Calculated properties

Q: What does DFT-r2SCAN give for Pd4Ag3 in I4/mmm (same cell size and shape as Au4Ag3)?
A: The theoretical E_gap is 0.00 eV.

Task: estimate the DFT-HSE06 result for Zn4Hf3SnO12 in P-1.
Answer: theoretical E_gap 4.27 eV